diamond cubic Si (space group Fd$\bar{3}$m), Hf interstitial ($\mathrm{Hf_{i}}$), charge 0, spin 1, about C3v symmetry; HSE06 (remark: the ground state is unsure; sensitive to the k-mesh); net spin on all the Hf atoms 0.51 electrons; net spin on all the Si atoms 1.50 electrons
amorphous InGaZnO4 of low density (4.75 g/cm³), O atom (bonded to 2 In and 1 Ga; 3.90 Å from the defect) (the higher in coupling of 2 such) at interstitial H (charge -1; as H on metal; nearest metals Ga at 1.5 Å, In at 3.0 Å, Ga at 3.2 Å, Ga at 3.4 Å and Ga at 3.5 Å); LAK on r²SCAN geometries (remark: such values missed their lab check; a learned potential made the glass; usually not the lowest form at this charge); quadrupole coupling C_Q of ¹⁷O 3.03 MHz
Mo(110) with an adatom, reaction Mo(HCOO)3* → Mo(HCOO)3(g) at the added Mo atom (originally bonded to 4 Mo), 1.75 nm² cell; rev-vdW-DF2//r²SCAN+rVV10 (remark: not checked against measurements; a state may be metastable); desorption energy of the etch product 6.30 eV
gaseous ScCp2(iBu); PBE0-D3(BJ); dipole moment 0.63 D; HOMO energy -5.85 eV; theoretical HOMO-LUMO gap 4.74 eV; zero-point energy 759.2 kJ/mol; standard entropy at 298 K 505 J/(mol K); harmonic wavenumber of the strongest infrared band 802 cm-1
Hf(MeCp)2Me(OMe) adsorbed on bare TiN(100), coverage 0.56 per nm², intact; r²SCAN+rVV10; net Bader charge on the adsorbate -0.13 e; work function change on adsorption -0.70 eV
layered hexagonal AlN alloyed with Gd (16.7% of the cation sublattice), flat layers imposed, clamped to the wurtzite phase's (0001) plane at 0% biaxial strain, one quasi-random Al40Gd8N48 cell; LDA (remark: not checked against measurements); lattice constant a 3.208 Å; lattice constant c 4.660 Å
monoclinic HfO$_2$, P replacing O (PO), on the O site with 3 Hf neighbours at a mean 2.08 Å, net spin 1 μB at charge 0 and 0 μB at charge -1; DD-r²SCAN (remark: one charge is never the lowest (negative U)); mass-weighted displacement ΔQ between the charge states (0/-1) 2.19 amu^½ Å; largest displacement of an atom between the charge states (0/-1) 0.16 Å
aqueous cleavage of the Hf-O bond of Hf(OH)3-OAl(OH)2(H2O) (a cluster model of doped or mixed HfO2) by HF with H3O⁺, 3 further explicit waters, etchant at 1 mol/L, its parts already together, a path on which the metal first binds the new group; ωB97M-V/SMD//B3LYP-D4 (remark: this method missed its lab check; the metal has fewer neighbors than in many solids, so may react far more easily than its film; the metal may hold too few waters; ωB97M-V's barriers on metals are below measured ones; forms with a further bridge, which can be much lower, were left out); gas-phase electronic part of the Gibbs energy barrier at 25 °C 38.9 kJ/mol; continuum solvation part of the Gibbs energy barrier at 25 °C -11.7 kJ/mol; zero-point part of the Gibbs energy barrier at 25 °C 8.7 kJ/mol; thermal enthalpy part of the Gibbs energy barrier at 25 °C -3.8 kJ/mol; entropic (-TΔS) part of the Gibbs energy barrier at 25 °C 9.0 kJ/mol
rutile SnO2 (space group P42/mnm), interstitial Co; HSE06 (remark: this charge state isn't settled); distance from the Co atom to its nearest neighbour, O (charge +3) 1.84 Å; distance from the Co atom to its nearest neighbour, O (charge +2) 1.91 Å
gas-phase dissociative ionization e⁻ + Hf(NMe2)2(OMe) → Hf(NMe2)(OMe)⁺ + NMe2 + 2 e⁻; ωB97M-V//ωB97X-D3(BJ) (remark: not checked against measurements); thermochemical threshold energy at 0 K 9.65 eV
electron-attachment-induced fragmentation of vapor-phase POBr$_2$ into POBr⁻ and neutral Br; PBE0-D3(BJ)//ωB97X-D3(BJ) (remark: not checked against measurements); thermochemical threshold energy at 0 K -0.29 eV
gas-phase reaction cyclo[C(CH3)(SiH3)CHCHCHCH] → cyclo[C(SiH3)CHCHCHCH] + CH3; optB88-vdW//PBE0-D3(BJ) (remark: not checked against measurements); reaction enthalpy at 298 K 289.5 kJ/mol
clean Si(001)-2×1 having a lone tin atom in the subsurface position just under the site, reaction SiH3CH3(g) → SiH2CH3* + H* (dissociative adsorption) at the two atoms of one dimer (bare Si and bare Si), 2.36 nm² cell; r²SCAN+rVV10 (remark: not checked against measurements); adsorption energy before reaction (negative if bound) -0.60 eV; reaction energy (from the separated reactants to the product) -2.33 eV
Mo at an W site in a-W$_{50}$Si$_{20}$N$_{30}$, mean over sites; r²SCAN (remark: not checked against measurements; a learned potential made the glass; sites were chosen for an easy hop of the host's atom); binding energy to a neighbouring W vacancy (positive if they attract) 0.05 eV; barrier to hop into a neighbouring W vacancy 1.10 eV; activation energy of the vacancy hop relative to W's own (barrier difference less binding) -0.15 eV
Pt(111) without adsorbates, one impact of a neutral 14.3 eV Xe atom, incident at 45° from the normal, on a line that passes 1.59 Å from Pt at the top and 1.69 Å from Pt at the top, slab at 0 K, depths below the host's highest atom, negative above it; r²SCAN molecular dynamics (remark: one trajectory, not a mean); depth of the projectile (at 83.9 fs) -1.71 Å; depth of the projectile (at 91.2 fs) -1.62 Å; depth of the projectile (at 130.7 fs) -1.81 Å; depth of the projectile (at 168.8 fs) -2.53 Å; depth of the projectile (at 224.5 fs) -3.71 Å; depth of the projectile (at 261.6 fs) -4.50 Å
gas-phase reaction Ta(iPr)Cl4 → TaHCl4 + propene; transition-state theory on ωB97M-V//PBE0-D3(BJ) (remark: not checked against measurements; the saddle lies below the separated products); log10 of the high-pressure rate constant in s⁻¹ (200 °C) 1.7; log10 of the high-pressure rate constant in s⁻¹ (300 °C) 3.6; log10 of the high-pressure rate constant in s⁻¹ (400 °C) 5.0